We ran r²SCAN+rVV10 on an M-phase (P21/c) ZrO₂ (001) film with 4 layers of metal ions and vacuum on both sides (clean surface) (remark: not checked against measurements) and found that its surface energy (mean of both faces) is 1.79 J/m², its energy relative to the bulk monoclinic (P21/c) phase is 750.7 meV per cation and its magnitude of the difference between its faces' vacuum levels is 0.00 eV.
We ran harmonic transition-state theory on RPBE//rev-vdW-DF2 on the elementary step NbH₃* + * → NbH₂* + H* on NbSi₂(10-12) with Si termination (remark: the surface itself rearranges; no saddle, and the path may rise further) and found that its log10 of the forward rate constant in s⁻¹ (200 °C) is 12.2, its log10 of the forward rate constant in s⁻¹ (300 °C) is 12.3, its log10 of the forward rate constant in s⁻¹ (400 °C) is 12.4 and its log10 of the backward rate constant in s⁻¹ (300 °C, per site at unit coverages) is 9.2.
We ran LDA on wurtzite GaN with Lu on 8.33% of the cation sites ((0001) film at 0% biaxial strain, one quasi-random Ga44Lu4N48 cell, single domain) (remark: the same calculation in r2SCAN+rVV10 missed its lab check) and found that its piezoelectric constant d33,f of a clamped film (along its normal) is 3.03 pm/V.
We ran r²SCAN-D4/SMD//B3LYP-D4 on the aqueous cleavage of the Si-Si bond of SiH2(OH)-SiH2PH2 (a cluster model of phosphorus-doped silicon) by F⁻ (3 further explicit waters, etchant at 1 mol/L, associative path) (remark: this method missed its lab check; the change with temperature is unreliable) and found that its log10 of the Eyring rate per bond in s⁻¹ (80 °C, 1 mol/L of etchant) is 3.9.
When the bcc Mo(110) / Ca-terminated CrB-type CaSi(010) junction (bottom-to-top order, 15:6 surface-cell match, maximum strain 0.5%, 19° twist between close-packed rows of successive crystals) is calculated with PBEsol (remark: the same calculation in r2SCAN missed its lab check; an idealized interface; a lower structure may exist), the work of adhesion (between the lower Mo and the upper CaSi) is 1.71 J/m².
We ran r²SCAN on a Fe interstitial in c-BN and found that its Bader charge of the Fe atom (defect charge +2) is 0.74 e, its Bader charge of the Fe atom (defect charge +1) is 0.52 e, its Bader charge of the Fe atom (defect charge 0) is 0.41 e and its Bader charge of the Fe atom (defect charge -1) is 0.28 e.
We ran PBE0-D3(BJ)//ωB97X-D3(BJ) on gaseous ZnEt(CF3) (name: ethyl(trifluoromethyl)zinc) and found that its vertical ionization energy is 9.63 eV.
We ran harmonic transition-state theory on rev-vdW-DF2 on the elementary step BHCl₂* + * → BHCl* + Cl* on Rh(211) (remark: this method missed its lab check on barriers) and found that its log10 of the forward rate constant in s⁻¹ (200 °C) is 11.3, its log10 of the forward rate constant in s⁻¹ (300 °C) is 11.6, its log10 of the forward rate constant in s⁻¹ (400 °C) is 11.8, its log10 of the backward rate constant in s⁻¹ (300 °C, per site at unit coverages) is 2.2 and its log10 of the reaction probability per collision from the gas (300 °C) is 0.0.
When the reaction AlO* → Al* + O* on Ru(0001) is calculated with rev-vdW-DF2 (remark: this method missed its lab check), the activation barrier from the adsorbed reactant is 0.37 eV.
When the reaction O-HfCl3* + H2O → O-HfCl2(OH)* + HCl (co-reactant's ligand exchange; following O-H* + HfCl4 → O-HfCl3* + HCl; the grafted Hf is bonded to two O and one OH of the surface) on amorphous Ta₂O₅ with a surface OH concentration of 4.7 per nm² (in-plane supercell area 1.27 nm²) is calculated with ωB97M-V//r²SCAN+rVV10 (remark: r2SCAN+rVV10 missed its lab check on barriers; a lower path may exist; one patch of a glass that a learned potential made; other bonds change too; the barrier may be largely the molecule's release from another site), the activation barrier (from the adsorbed state) is 0.88 eV, the transition-state energy (relative to the separated reactants) is -0.08 eV, the reverse barrier (from an intermediate) is 0.69 eV and the overall barrier (largest rise from any state to a later one, desorption included) is 1.30 eV.
When SiGe (F-43m) with C on 3.12% of the Ge sites (7.3×10²⁰ cm⁻³) (ordered alloy, periodic array of neutral dopants, at the undoped r2SCAN lattice, no spin-orbit coupling) is calculated with r²SCAN (remark: the same calculation in HSE06 missed its lab check; other states lie between the host-like edges), the computed change in the band gap on doping (between the host-like band edges) is -0.027 eV.
When F-for-Se substitution in a freestanding 2H-phase WSe₂ monolayer is calculated with HSE06 (remark: a charge is only barely stable; such values missed their lab check), the transition level above valence band (0/-1) is 1.98 eV, the transition level below conduction band (0/-1) is 0.10 eV and the transition level relative to the vacuum level (0/-1) is -3.49 eV.
When SiH₂Cl₂(a) → SiH₂Cl(a) + Cl(a) on the Si-terminated (111) face of TiSi₂, Strukturbericht C54 is calculated with harmonic transition-state theory on RPBE//rev-vdW-DF2 (remark: only an estimate, as no saddle converged; the reactant is unbound in this method, so this means little), the log10 of the forward rate constant in s⁻¹ (200 °C) is 11.2, the log10 of the forward rate constant in s⁻¹ (300 °C) is 11.4 and the log10 of the forward rate constant in s⁻¹ (400 °C) is 11.6.
We ran CCSD(T)//ωB97X-D3(BJ) on the appearance of H⁺ from gaseous HfHF₂ under electron impact (co-products: HfF₂ + 2 e⁻) (remark: not checked against measurements; the spin-orbit correction may lower a closed shell slightly too much) and found that its thermochemical threshold energy at 0 K is 16.40 eV.
When CN adsorbed on Si-terminated TiSi(210) (axes b < c < a) is calculated with RPBE//rev-vdW-DF2 (remark: the same calculation in rev-vdW-DF2 missed its lab check), the formation energy (against CH4(g), NH3(g) and H2(g)) is 2.68 eV.
When HNMe2 adsorbed on bare Cu2O(111) (undissociated, 0.81 molecules/nm²) is calculated with r²SCAN+rVV10, the shortest bond from adsorbate N to surface Cu is 1.93 Å and the largest change in C-N bond length on adsorption is 0.028 Å.
When a neutral V atom interacting with a neutral Tl atom in vacuum (lowest electronic state found, head-on collision, vs. center-of-mass energy) is calculated with scalar-relativistic Hartree-Fock (remark: not checked against measurements; lacks spin-orbit coupling, which matters here), the distance of closest approach (at 3 eV) is 2.111 Å, the distance of closest approach (at 10 eV) is 1.784 Å, the distance of closest approach (at 30 eV) is 1.480 Å and the distance of closest approach (at 100 eV) is 1.157 Å.
When initially bare GaN(10-10), after adsorbing 6.1 HF per nm² (0.99 nm² cell) is calculated with HSE06//r²SCAN+rVV10, the highest occupied level of the slab's upper half (relative to vacuum) is -8.78 eV and the lowest unoccupied level of the slab's upper half (relative to vacuum) is -4.24 eV.
We ran HSE06 on the complex formed by a substitutional Te atom and a Si vacancy in Si (charge +1, spin 1/2, about Cs symmetry, nucleus: Si with 3 Si at 2.35 to 2.48 Å, 3.7 Å from the atom with the most spin, mean of 2 alike) (remark: the isotropic part lacks core polarization) and found that its principal ²⁹Si hyperfine value (smallest in size) is -24.3 MHz, its principal ²⁹Si hyperfine value (middle in size) is -25.7 MHz and its principal ²⁹Si hyperfine value (largest in size) is -31.0 MHz.
We ran r²SCAN on a Ga atom (bonded to 4 O; 3.97 Å from the defect) at interstitial H (charge +1; as a hydroxyl; nearest metals Ga at 2.5 Å, Ga at 2.5 Å, Ga at 2.7 Å, Ga at 2.7 Å and Ga at 2.8 Å) in amorphous In-Ga-Zn-O (In:Ga:Zn = 1:4:1) (remark: such values missed their lab check; a learned potential made the glass) and found that its quadrupole coupling C_Q of ⁷¹Ga is 14.7 MHz and its field-gradient asymmetry η is 0.52.
We ran r²SCAN+rVV10 on MeSH adsorbed on α-cristobalite SiO2(101) with 4.9 single silanols per nm² (coverage 0.61 per nm², intact) and found that its net Bader charge on the adsorbate is 0.05 e and its vacuum level shift on adsorption is -0.02 eV.
We ran r²SCAN+rVV10 on the nonpolar orthorhombic Pbcn polymorph of Hf₀.₅Zr₀.₅O₂ at cation fractions of 3.12% In and 3.12% Ta (stress-free, Hf₁₅Zr₁₅InTaO₆₄ SQS supercell, one configuration) and found that its volume per cation site is 36.63 Å³.
When an ordered monolayer of the carboxylic acid C13H26O2 (R-COOH → RCOO* + ½ H2, R = dodecyl) on bare Mo(110) substrate (4.09 × 10¹⁴ molecules/cm², 2 per cell) is calculated with rev-vdW-DF2 (remark: this kind of calculation missed its lab check; a carboxylate has bent over, and binds through its carbon too), the monolayer thickness (from the uncoated surface's top atom to the molecules', not counting H) is 12.6 Å.
We ran BEEF-vdW on rescaled rev-vdW-DF2 geometries on P substituting for one Ru atom in the top layer of the Al/Ru-terminated RuAl(110) surface (remark: the same calculation in rev-vdW-DF2 missed its lab check on pure metals) and found that its substitution energy (P taken from gaseous PH3 minus 3/2 H2, Ru returned to solid Ru) is -0.73 eV and its segregation energy (from the like site 4.2 Å deep, negative if this site is favored) is -1.67 eV.